Calculated properties

| compound | symmetry | system | method | result |
|---|---|---|---|---|
| monoclinic Cd$_{2}$Ni$_{3}$O$_{8}$ | C2/m | temperature: 300 | Boltzmann equation in r²SCAN+U+rVV10 | average lattice thermal conductivity at room temperature from the Boltzmann transport equation with r2SCAN+U 13.44 W/m-K; lattice thermal conductivity along the least conductive direction at room temperature (BTE, r2SCAN+U) 11.55 W/m-K; ratio of maximum to minimum directional lattice thermal conductivity at room temperature from the Boltzmann transport equation with r2SCAN+U 1.36; mean phonon Γ/ω at room temperature (r2SCAN+U BTE) 0.83 %; off-diagonal share of the phonon thermal conductivity at room temperature in an r2SCAN+U BTE calculation 1.61 % |
| orthorhombic CdTe$_{2}$(101) surface | Pnnm | - | r²SCAN+rVV10 | valence band maximum below the vacuum level 4.95 eV |
| monoclinic Na$_{2}$CuAl$_{3}$Se$_{6}$ | C2/c | - | r2SCAN | mass density 3.86 g/cm^3; decomposition energy (negative if stable) -4 meV atom⁻¹; cohesive energy (E$_{coh}$) 3.74 eV per atom |
| orthorhombic PdPtSe$_{2}$ | Pmmm | - | HSE06 | calculated energy gap 0.10 eV |